Calculated properties

[r²SCAN with spin–orbit coupling] monoclinic CsRb3Hg2Pb2 (#6): spin splitting ΔEVB = 20 meV, conduction band spin-splitting energy = 110 meV, conduction-band spin-splitting coefficient α = 1.1 eV Å
[r²SCAN] hexagonal ZrRuC (#189): imaginary part of the interband dielectric function at 0.5 eV = 12, imaginary part of the interband dielectric function at 0.75 eV = 9.9, imaginary part of the interband dielectric function at 1 eV = 19, imaginary part of the interband dielectric function at 1.25 eV = 14, imaginary part of the interband dielectric function at 1.5 eV = 18, imaginary part of the interband dielectric function at 2 eV = 19
[r²SCAN] trigonal Ga2SnF8 (#164): stiffness matrix element C11 = 95.7 GPa, stiffness matrix element C12 = 66.2 GPa, stiffness matrix element C13 = 33.1 GPa, stiffness matrix element C33 = 180 GPa, stiffness matrix element C44 = 14.3 GPa, stiffness matrix element C14 = -10.3 GPa
[r²SCAN] tetragonal V5Mn3 (#123): ε′(633 nm) = 5.0, imaginary permittivity ε″ at 633 nm = 26
[r²SCAN] hexagonal Nb5Ga3B (#193): stiffness matrix element C11 = 364 GPa, stiffness matrix element C12 = 100 GPa, stiffness matrix element C13 = 97.6 GPa, stiffness matrix element C33 = 345 GPa, stiffness matrix element C44 = 123 GPa
[r²SCAN] monoclinic Na5AuO4 (#12): density of states effective mass for electrons = 1.7 mₑ, effective density of states in the conduction band at 300 K = 5.8e+19 cm^-3, energy offset of the second conduction band from the first = 0.58 eV, mh = 3.2 mₑ, valence band DOS mass = 4.0 mₑ, hole effective density of states (Nv) at 300 K = 2e+20 cm^-3
[r²SCAN] orthorhombic FePd2Cu5 (#55): magnetic moment = 0.47 Bohr magnetons per atom
[r²SCAN] cubic Hf6AuIn (#200): orbital-resolved DOS at EF for Hf 5d (eV⁻¹ per Hf atom) = 1.04, orbital-resolved DOS at EF for Au 5d (eV⁻¹ per Au atom) = 0.087, orbital-resolved DOS at EF for In 5s (eV⁻¹ per In atom) = 0.016, orbital-resolved DOS at EF for In 5p (eV⁻¹ per In atom) = 0.22